Simulation summary

Compound & Symmetry & System & Theory & Remark & ΔE$_{f}$ relative to the most stable Sb site (Co-rich limit set by E$_{f}$ = 0 for a native defect) [eV] & ΔE$_{f}$ relative to the most stable Sb site (Si-rich limit set by E$_{f}$ = 0 for a native defect) [eV] & Formation energy relative to the most stable Sb site, at the midpoint of the chemical potential range [eV] \\
\hline
CoSi$_{2}$ (cobalt silicide) & Fm$\bar{3}$m & Sb$_{\mathrm{i}}$ center & r2SCAN meta-GGA & not checked against measurements; may not be converged with the cell's size & 5.19 & 4.72 & 4.96 \\